| Formula | Case | Method | Remark | Result |
|---|---|---|---|---|
| first TS on the Si-N cleavage pathway for HF2⁻ attack on the silicon nitride model cluster SiF3-NHSi(OH)3 (solvent: water) | 3 further explicit waters, etchant at 1 mol/L, associative path; at this point: Si-F forms and H transfer | ωB97M-V/SMD//B3LYP-D4 | the vibrations don't confirm a saddle | Wiberg bond order (WBO) of the silicon–nitrogen bond to the leaving group 0.86; IAO net charge q(Si) of the central atom 2.07 e; charge of the departing N atom in the intrinsic atomic orbital basis -1.25 e |
| sixth transition state in the aqueous cleavage of the Si-N bond of Si(NH2)3-NHSi(OH)3 (a cluster model of silicon nitride) by HF with H3O⁺ | 3 further explicit waters, etchant at 1 mol/L, its parts already together, associative path; at this point: 2 H transfers | ωB97M-V/SMD//B3LYP-D4 | - | Wiberg bond order (WBO) of the silicon–nitrogen bond to the leaving group 0.46; IAO net charge q(Si) of the central atom 1.77 e; charge of the departing N atom in the intrinsic atomic orbital basis -0.96 e |
| fifth intermediate in the aqueous cleavage of the Si-N bond of Si(OSiH3)2(NH2)-NHSiH3 (a cluster model of silicon oxynitride) by F⁻ | 3 further explicit waters, etchant at 1 mol/L, associative path; at this point: adduct | ωB97M-V/SMD//B3LYP-D4 | - | Wiberg bond order (WBO) of the silicon–nitrogen bond to the leaving group 0.37; IAO net charge q(Si) of the central atom 1.79 e; charge of the departing N atom in the intrinsic atomic orbital basis -0.93 e; WBI(Si–F, new bond) 0.47 |
| first transition state in the aqueous cleavage of the Si-N bond of SiF3-N(SiH3)2 (a cluster model of silicon nitride) by NH2OH (by its O) | 3 further explicit waters, etchant at 1 mol/L, associative path; at this point: Si-O forms and H transfer | ωB97M-V/SMD//B3LYP-D4 | - | Wiberg bond order (WBO) of the silicon–nitrogen bond to the leaving group 0.81; IAO net charge q(Si) of the central atom 2.02 e; charge of the departing N atom in the intrinsic atomic orbital basis -1.35 e; Wiberg index for the partially formed Si-O bond 0.15 |
| transition state in the aqueous cleavage of the Si-N bond of Si(CH3)3-NHSiH3 (a cluster model of SiCN) by HF with H3O⁺ | 3 further explicit waters, etchant at 1 mol/L, its parts already together, direct path with no adduct; at this point: Si-F forms, Si-N breaks and H transfer | ωB97M-V/SMD//B3LYP-D4 | - | Wiberg bond order (WBO) of the silicon–nitrogen bond to the leaving group 0.50; IAO net charge q(Si) of the central atom 1.48 e; charge of the departing N atom in the intrinsic atomic orbital basis -0.92 e; Wiberg index for the partially formed Si-F bond 0.12 |
| fifth intermediate in the aqueous cleavage of the Si-N bond of Si(OSiH3)(NH2)2-NHSiH3 (a cluster model of silicon oxynitride) by acid hydrolysis with H3O⁺ | 3 further explicit waters, etchant at 1 mol/L, associative path; at this point: adduct | ωB97M-V/SMD//B3LYP-D4 | - | Wiberg bond order (WBO) of the silicon–nitrogen bond to the leaving group 0.45; IAO net charge q(Si) of the central atom 1.77 e; charge of the departing N atom in the intrinsic atomic orbital basis -0.93 e |
| second intermediate in the aqueous cleavage of the Si-N bond of Si(NHSiH3)2(OH)-NHSiH3 (a cluster model of silicon nitride) by water (helped by H2PO4⁻) | 3 further explicit waters, etchant at 1 mol/L, associative path; at this point: adduct | ωB97M-V/SMD//B3LYP-D4 | - | Wiberg bond order (WBO) of the silicon–nitrogen bond to the leaving group 0.32; IAO net charge q(Si) of the central atom 1.77 e; charge of the departing N atom in the intrinsic atomic orbital basis -0.94 e |
| first intermediate of Si-N bond cleavage by NH2O⁻ in the silicon nitride cluster model Si(NH2)2F-NHSiH3 in aqueous solution | 3 further explicit waters, etchant at 1 mol/L, associative path; at this point: adduct | ωB97M-V/SMD//B3LYP-D4 | - | Wiberg bond order (WBO) of the silicon–nitrogen bond to the leaving group 0.72; IAO net charge q(Si) of the central atom 1.77 e; charge of the departing N atom in the intrinsic atomic orbital basis -1.18 e; WBI(Si–O, new bond) 0.55 |
| first transition state in the aqueous cleavage of the Si-N bond of Si(NH2)3-N(SiH3)2 (a cluster model of silicon nitride) by H3PO4 with H3O⁺ | 3 further explicit waters, etchant at 1 mol/L, its parts already together, associative path; at this point: Si-O forms | ωB97M-V/SMD//B3LYP-D4 | - | Wiberg bond order (WBO) of the silicon–nitrogen bond to the leaving group 0.86; IAO net charge q(Si) of the central atom 1.76 e; charge of the departing N atom in the intrinsic atomic orbital basis -1.32 e; Wiberg index for the partially formed Si-O bond 0.06 |
| first intermediate in the aqueous cleavage of the Si-N bond of Si(OSiH3)(NH2)2-NHSiH3 (a cluster model of silicon oxynitride) by HF | 3 further explicit waters, etchant at 1 mol/L, associative path; at this point: adduct | ωB97M-V/SMD//B3LYP-D4 | - | Wiberg bond order (WBO) of the silicon–nitrogen bond to the leaving group 0.77; IAO net charge q(Si) of the central atom 1.80 e; charge of the departing N atom in the intrinsic atomic orbital basis -1.18 e; WBI(Si–F, new bond) 0.46 |
| the first transition state in the aqueous cleavage of the Si-N bond of Si(NHSiH3)(OSiH3)(OH)-NHSiH3 (a cluster model of silicon oxynitride) by OH⁻ | 3 further explicit waters, etchant at 1 mol/L, associative path; at this point: Si-O forms | ωB97M-V/SMD//B3LYP-D4 | - | Wiberg bond order (WBO) of the silicon–nitrogen bond to the leaving group 0.76; IAO net charge q(Si) of the central atom 1.82 e; charge of the departing N atom in the intrinsic atomic orbital basis -1.19 e; Wiberg index for the partially formed Si-O bond 0.12 |
| fourth intermediate in the aqueous cleavage of the Si-N bond of Si(NH2)2-NH in the ring Si(NH2)2NH(SiH2NH) (a cluster model of silicon nitride) by water (helped by H3PO4) | 3 further explicit waters, etchant at 1 mol/L, associative path; at this point: adduct | ωB97M-V/SMD//B3LYP-D4 | - | Wiberg bond order (WBO) of the silicon–nitrogen bond to the leaving group 0.42; IAO net charge q(Si) of the central atom 1.73 e; charge of the departing N atom in the intrinsic atomic orbital basis -0.95 e |
| third intermediate in the aqueous cleavage of the Si-N bond of Si(NH2)3-NH2 (a cluster model of silicon nitride) by water (helped by acetic acid) | 3 further explicit waters, etchant at 1 mol/L, associative path; at this point: adduct | ωB97M-V/SMD//B3LYP-D4 | - | Wiberg bond order (WBO) of the silicon–nitrogen bond to the leaving group 0.73; IAO net charge q(Si) of the central atom 1.72 e; charge of the departing N atom in the intrinsic atomic orbital basis -1.00 e; WBI(Si–O, new bond) 0.55 |
| third saddle point on the path by which H2SO4 cleaves the Si–N bond of the silicon nitride model compound Si(NH2)2F-NHSiH3 in water | 3 further explicit waters, etchant at 1 mol/L, its parts already together, associative path; at this point: H transfer | ωB97M-V/SMD//B3LYP-D4 | - | Wiberg bond order (WBO) of the silicon–nitrogen bond to the leaving group 0.87; IAO net charge q(Si) of the central atom 1.86 e; charge of the departing N atom in the intrinsic atomic orbital basis -1.17 e |
| second transition state in the aqueous cleavage of the Si-N bond of Si(NH2)3-N(SiH3)2 (a cluster model of silicon nitride) by OH⁻ with N(CH3)4⁺ | 3 further explicit waters, etchant at 1 mol/L, its parts already together, associative path; at this point: Si-N breaks and H transfer | ωB97M-V/SMD//B3LYP-D4 | - | Wiberg bond order (WBO) of the silicon–nitrogen bond to the leaving group 0.21; IAO net charge q(Si) of the central atom 1.73 e; charge of the departing N atom in the intrinsic atomic orbital basis -1.37 e |
| the third intermediate in the aqueous cleavage of the Si-N bond of Si(NH2)(OH)2-N(SiH3)2 (a cluster model of silicon nitride) by HF | 3 further explicit waters, etchant at 1 mol/L, associative path; at this point: adduct | ωB97M-V/SMD//B3LYP-D4 | - | Wiberg bond order (WBO) of the silicon–nitrogen bond to the leaving group 0.32; IAO net charge q(Si) of the central atom 1.84 e; charge of the departing N atom in the intrinsic atomic orbital basis -1.11 e; WBI(Si–F, new bond) 0.55 |
| transition state 2 for aqueous-phase rupture of the Si–N bond by H₂O with H2SO4 assistance in a Si(NHSiH3)2F-NHSiH3 cluster representing silicon nitride | 3 further explicit waters, etchant at 1 mol/L, its parts already together, associative path; at this point: H transfer | ωB97M-V/SMD//B3LYP-D4 | - | Wiberg bond order (WBO) of the silicon–nitrogen bond to the leaving group 0.55; IAO net charge q(Si) of the central atom 1.79 e; charge of the departing N atom in the intrinsic atomic orbital basis -0.95 e |
| fourth transition state in the aqueous cleavage of the Si-N bond of SiF3-NHSiH3 (a cluster model of silicon nitride) by OH⁻ with N(CH3)4⁺ | 3 further explicit waters, etchant at 1 mol/L, its parts already together, associative path; at this point: Si-N breaks | ωB97M-V/SMD//B3LYP-D4 | - | Wiberg bond order (WBO) of the silicon–nitrogen bond to the leaving group 0.26; IAO net charge q(Si) of the central atom 1.96 e; charge of the departing N atom in the intrinsic atomic orbital basis -0.96 e |
| second transition state in the aqueous cleavage of the Si-N bond of Si(NHSiH3)3-NH2 (a cluster model of silicon nitride) by HF with H3PO4 | 3 further explicit waters, etchant at 1 mol/L, its parts already together, associative path; at this point: H transfer | ωB97M-V/SMD//B3LYP-D4 | - | Wiberg bond order (WBO) of the silicon–nitrogen bond to the leaving group 0.43; IAO net charge q(Si) of the central atom 1.70 e; charge of the departing N atom in the intrinsic atomic orbital basis -0.77 e |
| the sixth transition state in the aqueous cleavage of the Si-N bond of Si(NH2)3-N(SiH3)2 (a cluster model of silicon nitride) by water (helped by HF) | 3 further explicit waters, etchant at 1 mol/L, associative path; at this point: 2 H transfers | ωB97M-V/SMD//B3LYP-D4 | - | Wiberg bond order (WBO) of the silicon–nitrogen bond to the leaving group 0.41; IAO net charge q(Si) of the central atom 1.72 e; charge of the departing N atom in the intrinsic atomic orbital basis -1.10 e |
| the first transition state in the aqueous cleavage of the Si-N bond of Si(NH2)2F-NHSiH3 (a cluster model of silicon nitride) by acid hydrolysis with H3O⁺ | no further explicit waters, etchant at 1 mol/L, associative path; at this point: Si-O forms and H transfer | ωB97M-V/SMD//B3LYP-D4 | - | Wiberg bond order (WBO) of the silicon–nitrogen bond to the leaving group 0.86; IAO net charge q(Si) of the central atom 1.87 e; charge of the departing N atom in the intrinsic atomic orbital basis -1.18 e; Wiberg index for the partially formed Si-O bond 0.41 |
| third transition state in the aqueous cleavage of the Si-N bond of SiF3-N(SiH3)2 (a cluster model of silicon nitride) by water | 3 further explicit waters, in pure water, associative path; at this point: Si-N breaks | ωB97M-V/SMD//B3LYP-D4 | - | Wiberg bond order (WBO) of the silicon–nitrogen bond to the leaving group 0.26; IAO net charge q(Si) of the central atom 2.03 e; charge of the departing N atom in the intrinsic atomic orbital basis -1.13 e |
| third transition state in the aqueous cleavage of the Si-N bond of Si(NH2)3-N(SiH3)2 (a cluster model of silicon nitride) by HF with H3PO4 | 3 further explicit waters, etchant at 1 mol/L, its parts already together, associative path; at this point: Si-O forms and 2 H transfers | ωB97M-V/SMD//B3LYP-D4 | - | Wiberg bond order (WBO) of the silicon–nitrogen bond to the leaving group 0.70; IAO net charge q(Si) of the central atom 1.78 e; charge of the departing N atom in the intrinsic atomic orbital basis -1.33 e; Wiberg index for the partially formed Si-O bond 0.09 |
| first intermediate of the wet-etch step in which aqueous HF breaks the Si-N bond of the silicon nitride cluster SiF3-N(SiH3)2 | 3 further explicit waters, etchant at 1 mol/L, associative path; at this point: adduct | ωB97M-V/SMD//B3LYP-D4 | - | Wiberg bond order (WBO) of the silicon–nitrogen bond to the leaving group 0.74; IAO net charge q(Si) of the central atom 1.99 e; charge of the departing N atom in the intrinsic atomic orbital basis -1.34 e |